SevenNet-0 (machine-learned potential) gives a neutral interstitial F atom (F_i) in Sn6GeSi5 [P3m1] (36-atom supercell, elemental reference states) a formation energy of -2.4 eV. r²SCAN+SOC predicts that a neutral In vacancy (V_In) (site 2 of 2) in Pt12PdIn3 [P4/mmm] (32-atom supercell, elemental reference states) (remark: doubtful: it includes the strain energy of another functional's geometry) has a formation energy of 2.7 eV.